Task: estimate the PBEsol result for ordered In0.5Ga0.25Al0.25As [Cm].
Answer: ⟨dNN⟩ (As site, 4-fold coordination) 2.549 Å

Q: What does PBE give for In2GaAl3As6 [Cm]?
A: The ⟨dNN⟩ (As site, 4-fold coordination) is 2.549 Å.

Task: estimate the PBEsol result for scandium arsenate (ScAsO4) [I-4] (fixed ScPO4 cell) (remark: doubtful).
Answer: ⟨dNN⟩ (As site, 4-fold coordination) 1.697 Å

Task: estimate the r2SCAN result for TaAsO [P21/c].
Answer: ⟨dNN⟩ (As site, 4-fold coordination) 2.693 Å

Q: What does PBE give for In2GaAs3 [Cm]?
A: The ⟨dNN⟩ (As site, 4-fold coordination) is 2.618 Å.

Q: What does PBEsol give for Ga4Al3N4As3 [Cm]?
A: The ⟨dNN⟩ (As site, 4-fold coordination) is 2.392 Å.

Task: estimate the PBEsol result for NiVAsO6 [Cc].
Answer: ⟨dNN⟩ (As site, 4-fold coordination) 1.719 Å

Q: What does PBEsol give for In2Ga3AlAs6 [Cm]?
A: The ⟨dNN⟩ (As site, 4-fold coordination) is 2.517 Å.

Task: estimate the PBE result for ordered Ga0.5Al0.5As [Cm].
Answer: ⟨dNN⟩ (As site, 4-fold coordination) 2.484 Å

Task: estimate the PBE result for InGaAlAs3 [Cm].
Answer: ⟨dNN⟩ (As site, 4-fold coordination) 2.550 Å

Q: What does PBEsol give for Bi4AsO4I [C2/m]?
A: The ⟨dNN⟩ (As site, 4-fold coordination) is 3.029 Å.

Q: What does r2SCAN give for Al6N5As [Cm]?
A: The ⟨dNN⟩ (As site, 4-fold coordination) is 2.306 Å.

Task: estimate the PBE result for Ga4As3F3 [C2].
Answer: ⟨dNN⟩ (As site, 4-fold coordination) 2.512 Å

Q: What does PBEsol give for Ga3As2N [Cc]?
A: The ⟨dNN⟩ (As site, 4-fold coordination) is 2.437 Å.